DFT results

* monoclinic Cr1 Ta1 Te4 (C2/m): r²SCAN+rVV10 volume 27.7 Å³ per atom
* tetragonal Al1 Sb3 V2 (P-4m2): r2SCAN meta-GGA opaque-surface solar absorptance α_sol 48 %, daylight transmittance of a 10 nm film 18 %, hyperbolic spectral bandwidth Δ(ħω) 0.00 eV, mean interband ε″ (800–2500 nm) 22